compound, space group, case, method, remark, result
hexagonal Ga2AlN2Sb, "P6_3mc, no. 186", P = 0.5 GPa, vdW-DF-cx, doubtful, "near-Fermi-level density of states (DOS, window half-width ≈ 0.4 eV) 0.194 states/eV per atom"
orthorhombic MgCd3Zr4Bi4 intermetallic, "Amm2, no. 38", -, r2SCAN-L, doubtful, "near-Fermi-level density of states (DOS, window half-width ≈ 0.4 eV) 0.487 states/eV per atom"
tetragonal TiCr2Pt9 intermetallic, "P4/mmm, no. 123", -, AM05, -, "near-Fermi-level density of states (DOS, window half-width ≈ 0.4 eV) 0.905 states/eV per atom; electron spin polarization in an energy window around E_F 51.86 %; largest local spin magnetic moment μ_spin 2.870 μB"
orthorhombic Ga6PSb5, "Pmmm, no. 47", in the In6PSb5 lattice, PBEsol, "doubtful: the cells may differ in a second way, such as a distortion that only some of them made, so their differences needn't come from the stated change", "near-Fermi-level density of states (DOS, window half-width ≈ 0.4 eV) 0.476 states/eV per atom"
trigonal indium bismuth selenide (InBi4Se7), "P-3m1, no. 164", "under biaxial strain of +2% in the (0001) plane, other dimensions fixed", HSE06+D3(BJ), "doubtful: the average over energy may be far from the value at the Fermi level itself, and can even change the other way", "near-Fermi-level density of states (DOS, window half-width ≈ 0.4 eV) 0.232 states/eV per atom"
cubic zinc nickel selenide (Zn5NiSe8), "F-43m, no. 216", -, r2SCAN, -, "near-Fermi-level density of states (DOS, window half-width ≈ 0.4 eV) 0.707 states/eV per atom"
trigonal tungsten tin selenide (WSn3Se8), "P3m1, no. 156", -, r2SCAN+rVV10, "doubtful: the average over energy may be far from the value at the Fermi level itself, and can even change the other way", "near-Fermi-level density of states (DOS, window half-width ≈ 0.4 eV) 0.204 states/eV per atom"
Sc2Pt8P, P4/mmm, -, OFR2, -, "near-Fermi-level density of states (DOS, window half-width ≈ 0.4 eV) 0.386 states/eV per atom"
monoclinic Ti10TaNb intermetallic, "C2/m, no. 12", +2.4% isotropic strain within the (001) plane, HSE06, -, "near-Fermi-level density of states (DOS, window half-width ≈ 0.4 eV) 1.069 states/eV per atom; strain-induced change in total energy 6.401 meV atom⁻¹; mean in-plane stress σ_∥ (positive = tensile) 2.402 GPa"
orthorhombic Fe3CoNi8 intermetallic, "Cmmm, no. 65", +1% isotropic strain within the (001) plane, mBEEF, -, "near-Fermi-level density of states (DOS, window half-width ≈ 0.4 eV) 0.532 states/eV per atom; electron spin polarization in an energy window around E_F -47.67 %; largest local spin magnetic moment μ_spin 3.113 μB"
monoclinic Nb8Ni3Pt intermetallic, "C2/m, no. 12", -, PBEsol, -, "near-Fermi-level density of states (DOS, window half-width ≈ 0.4 eV) 0.826 states/eV per atom; G_VRH 70.20 GPa; Hill Young's modulus E_H 189.0 GPa; Poisson's ratio (Voigt–Reuss–Hill average) 0.346; longitudinal wave velocity of the polycrystalline aggregate 5.470 km s⁻¹; transverse sound velocity v_t of the polycrystalline aggregate 2.653 km s⁻¹"
SrCuMnGe2, C2, -, LDA, not the ground state, "near-Fermi-level density of states (DOS, window half-width ≈ 0.4 eV) 0.600 states/eV per atom; electron spin polarization in an energy window around E_F -13.07 %; largest local spin magnetic moment μ_spin 2.834 μB"
orthorhombic SrAuIn intermetallic, "Pnma, no. 62", +1.5% isotropic strain within the (001) plane, PBEsol, -, "near-Fermi-level density of states (DOS, window half-width ≈ 0.4 eV) 0.512 states/eV per atom; strain-induced change in total energy 1.946 meV atom⁻¹; mean in-plane stress σ_∥ (positive = tensile) 0.801 GPa"
tetragonal Ti2Rh8Zn3InGa2, "I4/mmm, no. 139", -, r2SCAN, -, "near-Fermi-level density of states (DOS, window half-width ≈ 0.4 eV) 0.238 states/eV per atom"
monoclinic Co2Pd8Ga intermetallic, "C2/m, no. 12", -, BEEF-vdW, -, "near-Fermi-level density of states (DOS, window half-width ≈ 0.4 eV) 1.000 states/eV per atom; electron spin polarization in an energy window around E_F -52.13 %; largest local spin magnetic moment μ_spin 2.034 μB"
In6NSb5, Pmm2, -, PBEsol, -, "near-Fermi-level density of states (DOS, window half-width ≈ 0.4 eV) 0.170 states/eV per atom"